DFT results

Calculations on AgBaErS3 (C2/m) with DFT (r2SCAN) (remark: 4f moments left out) yield a net magnetic moment of 0.00 μB per atom. Calculations on NbNCl (Pmmn) with HSE06+D3 yield a net magnetic moment of 0.00 μB per atom. Calculations on antifluorite lithium selenide (Fm-3m) with r2SCAN+rVV10 yield a net magnetic moment of 0.00 μB per atom. With DFT-PBE, we obtain for HfGa4 (P4/nmm) a net magnetic moment of 0.00 μB per atom.